When a (20-1)-oriented surface of monoclinic Hf<sub>4</sub>AsN<sub>4</sub>Te (P2/m) is calculated with DFT (r2SCAN), the work function is 4.9 eV.
We ran DFT (r2SCAN) on a (102)-oriented surface of triclinic Fe<sub>2</sub>CoB<sub>3</sub> (P-1) and found that its work function is 5.1 eV.
When the (001) surface of YbTi8O6 (C2/m) is calculated with DFT (r2SCAN), the work function is 2.5 eV.
When a (010)-oriented surface of orthorhombic Ta<sub>2</sub>C (tantalum hemicarbide) (Cmce) is calculated with DFT (r2SCAN), the work function is 4.4 eV.
When the (0001) surface of Ba2Ir5Ga2 (R-3m) is calculated with DFT (r2SCAN), the work function is 2.2 eV.
When a (0001)-oriented surface of hexagonal ZrAuZn (P6<sub>3</sub>/mmc) is calculated with DFT (r2SCAN), the work function is 3.4 eV.
We ran DFT (r2SCAN) on a (001)-oriented surface of orthorhombic MnSi<sub>2</sub> (manganese disilicide) (Fddd) and found that its work function is 4.0 eV.
When the (10-13) surface of SrLaCu4 (P6/mmm) is calculated with DFT (r2SCAN), the work function is 2.9 eV.